{"compound": "SrC2O2N2", "space_group": "R3c, #161", "system": "self-trapped electron polaron", "method": "r2SCAN", "trapping energy [eV]": 0.60, "level below conduction band [eV]": 1.90, "distortion energy [eV]": 1.30}
{"compound": "C20H14N2O8", "space_group": "P-1, #2", "system": "self-trapped electron polaron", "method": "r2SCAN+rVV10", "remark": "the carrier may be free", "trapping energy [eV]": 0.28, "level below conduction band [eV]": 0.67, "distortion energy [eV]": 0.39}
{"compound": "Pd3P2S8", "space_group": "P-3m1, #164", "system": "self-trapped electron polaron", "method": "r2SCAN+rVV10", "remark": "no self-trapped carrier was found", "trapping energy [eV]": 0.00}
{"compound": "ordered Sc0.125Ga0.875N", "space_group": "Cm, #8", "system": "self-trapped electron polaron", "method": "r2SCAN", "remark": "no self-trapped carrier was found", "trapping energy [eV]": 0.00}